| crystal | space group | functional | remark | mean Fermi velocity [10⁵ m/s] |
|---|---|---|---|---|
| Mg2LiNi | P4/mmm | DFT (PBEsol) | doubtful | 4.915 |